First-principles data

KNbS4 [C2/c]
functional: r²SCAN+rVV10
K/μ: 1.49
longitudinal acoustic velocity: 3.26 km/s
transverse sound velocity: 1.94 km/s
average elastic wave velocity vm: 2.15 km/s
Debye temperature θD: 216 K
minimal lattice thermal conductivity (k_min): 0.45 W m⁻¹ K⁻¹

NiCoFeO₄ [#74]
functional: r²SCAN+U
DOS effective mass md* of the conduction band: 5.4 m_0
CB effective density of states at room temperature: 3.2e+20 per cm³
separation between the lowest conduction band and the next one of the same spin: 0.13 eV
separation between Ec↑ and Ec↓: 0.08 eV
valence-band hole effective mass: 1.9 m_0
effective hole mass for density of states calculations: 3.1 m_0